[HSE] Ga6NiSr (space group P4/mmm, no. 123): density of states within about 0.2 eV of the Fermi level = 0.250 states/eV per atom, shear modulus (Hill average) = 37.31 GPa, Young's modulus (Hill average) = 95.11 GPa, elastic constant C11 = 128.5 GPa, elastic constant C12 = 25.93 GPa, elastic constant C13 = 46.23 GPa
[DFT-LDA] Ga2SeTe2 (space group R3m, no. 160): density of states within about 0.2 eV of the Fermi level = 0.395 states/eV per atom
[HSE] infinite-layer NiYO2: density of states within about 0.2 eV of the Fermi level = 0.074 states/eV per atom, spin polarisation near the Fermi level = 40.35 %
[SCAN] V2Ba2O5 (space group P4/mmm, no. 123): density of states within about 0.2 eV of the Fermi level = 0.439 states/eV per atom
[HSE] Ga2Ru3Nb3 (space group R3m, no. 160), on the lattice of V3Ru3Ga2: density of states within about 0.2 eV of the Fermi level = 0.468 states/eV per atom
[OFR2] MnHfC (space group P-62m, no. 189), -2.4% biaxial strain in the (0001) plane: density of states within about 0.2 eV of the Fermi level = 0.585 states/eV per atom
[PBEsol+D3(BJ)] trigonal barium silicide (space group P-3m1, no. 164): density of states within about 0.2 eV of the Fermi level = 0.377 states/eV per atom, mean Fermi velocity = 5.907 10⁵ m/s
[GGA-PBEsol] MoNi7 (space group P-6m2): density of states within about 0.2 eV of the Fermi level = 1.174 states/eV per atom, shear modulus (Hill average) = 93.22 GPa, Young's modulus (Hill average) = 248.1 GPa, elastic constant C11 = 389.7 GPa, elastic constant C12 = 188.3 GPa, elastic constant C13 = 154.8 GPa
[OFR2] RhV3Hf2 (space group R-3m, no. 166), +1% biaxial strain in the (0001) plane, other dimensions held: density of states within about 0.2 eV of the Fermi level = 0.600 states/eV per atom
[r2SCAN+D3(BJ)-ATM+SOC] rock salt scandium monoantimonide: density of states within about 0.2 eV of the Fermi level = 0.149 states/eV per atom
[r²SCAN] Pt2AgNiSi4 (space group Pm), +3% biaxial strain in the (001) plane, other dimensions held: density of states within about 0.2 eV of the Fermi level = 0.321 states/eV per atom, energy relative to the unstrained cell = 23.99 meV/atom, mean in-plane stress, positive in tension = 7.901 GPa
[DFT-LDA] NiRu2Nb (space group P4/mmm, no. 123), -2.4% biaxial strain in the (100) plane: density of states within about 0.2 eV of the Fermi level = 0.852 states/eV per atom, mean Fermi velocity = 4.221 10⁵ m/s
[GAM] GaHg3Sr (space group I4mm, no. 107) (remark: doubtful: it relaxed to a cell whose proportions differ from the given one's by over 8%): density of states within about 0.2 eV of the Fermi level = 0.524 states/eV per atom
[r²SCAN] Al3Zn3Mn2 (space group Pmmm, no. 47): density of states within about 0.2 eV of the Fermi level = 0.302 states/eV per atom, spin polarisation near the Fermi level = -23.78 %, largest spin moment on one atom = 3.166 μB
[PBEsol+U+SOC] Al2PtCa (space group Cmcm, no. 63), on the lattice of BaPtAl2: density of states within about 0.2 eV of the Fermi level = 0.518 states/eV per atom
[r²SCAN] Al2Fe3 (space group Fdd2, no. 43), -0.8% biaxial strain in the (010) plane (remark: doubtful: the average over energy may be far from the value at the Fermi level itself, and can even change the other way): density of states within about 0.2 eV of the Fermi level = 0.525 states/eV per atom